{"formula": "normal spinel Mg2SnO4", "sg": "Fd-3m", "xc": "r2SCAN", "E_f [eV atom⁻¹]": -2.47}
{"formula": "BiOCl", "sg": "R-3m", "observed": "BiOCl (tetragonal, P4/nmm): formation enthalpy = -366.9 kJ/mol (298 K)", "xc": "r²SCAN+rVV10", "E_f [eV atom⁻¹]": -1.34}
{"formula": "Co4Cr2O9", "sg": "Pbcn", "xc": "r2SCAN", "E_f [eV atom⁻¹]": -1.63}
{"formula": "Y3GaTe6", "sg": "Cmc21", "xc": "r2SCAN", "E_f [eV atom⁻¹]": -1.32}
{"formula": "TaON", "sg": "I41md", "xc": "r2SCAN", "E_f [eV atom⁻¹]": -2.11}
{"formula": "SrGa2O4", "sg": "P21", "xc": "r2SCAN", "E_f [eV atom⁻¹]": -2.45}
{"formula": "KNaBa2Mg2Ga2Se8", "sg": "P-4", "xc": "r2SCAN", "E_f [eV atom⁻¹]": -1.47}
{"formula": "K3Lu(AsO4)2", "sg": "P-3m1", "xc": "r²SCAN+rVV10", "E_f [eV atom⁻¹]": -2.26}